DFT results

At the r2SCAN+rVV10//rev-vdW-DF2 level, the reaction ScCp2* + H* → Sc(Cp)* + CpH* on Al/Sc-terminated Al3Sc(111) (remark: this method puts whole depositions too far uphill) shows a reaction energy (each species adsorbed separately) of 0.79 eV.